First-principles data

Formula & System & Theory & Remark & Log10 of the rate of crossing the barrier in s⁻¹ (from the gas at 1 Torr, per free site, 200 °C) & Log10 of the rate of crossing the barrier in s⁻¹ (from the gas at 1 Torr, per free site, 300 °C) & Log10 of the rate of crossing the barrier in s⁻¹ (from the gas at 1 Torr, per free site, 400 °C) & Log10 of the rate constant of crossing the barrier in s⁻¹ (from the adsorbed state, 100 °C) & Log10 of the rate constant of crossing the barrier in s⁻¹ (from the adsorbed state, 200 °C) & Log10 of the rate constant of crossing the barrier in s⁻¹ (from the adsorbed state, 300 °C) \\
\hline
hydroxylated α-cristobalite SiO$_2$(101) (single silanols, 4.9 OH/nm²) & reaction O-AlMe(OiPr)* + NH3 → O-AlMe(NH2)* + iPrOH (co-reactant's ligand exchange; following O-H* + AlMe2(OiPr) → O-AlMe(OiPr)* + CH4; the grafted Al is bonded to one O and one OH of the surface), computational cell spanning 1.63 nm^2 & transition-state theory on r2SCAN+rVV10 & this method missed its lab check on barriers & 4.6 & 4.2 & 3.9 & 5.0 & 6.4 & 7.4 \\